First-principles data

As measured, MgSe (phase not stated) has a refractive index of 2.44 (at 589 nm). Within r2SCAN+rVV10 shifted to the HSE06 gap, MgSe (R-3m) is found to have a refractive index at 589 nm (across c) of 2.08 and a refractive index at 589 nm (along c) of 2.04.

IrRhY2 (Fm-3m, cubic) was studied in r²SCAN, where its wavelength (dip in reflectance) equals 390 nm and its reflectance (dip in reflectance) equals 31 %.

Within r²SCAN, Hf2Ru5GeB2 (P4/mbm) is found to have a plasma frequency of 3.39 eV, a rms Fermi velocity of 4.16 ×10⁵ m/s, a resistivity times mean free path of 20.0 ×10⁻¹⁶ Ω m², a lowest plasma frequency of 2.21 eV, a highest plasma frequency of 4.98 eV and a resistivity times mean free path along best axis of 10.5 ×10⁻¹⁶ Ω m².

Within r2SCAN+rVV10, C24H20Mn3N10O10 (P-1, triclinic) is found to have an elastic constant (C24) of -0.2 GPa, an elastic constant (C25) of -0.7 GPa, an elastic constant (C26) of -0.1 GPa, an elastic constant (C34) of 9.0 GPa, an elastic constant (C35) of 3.7 GPa and an elastic constant (C36) of 7.1 GPa.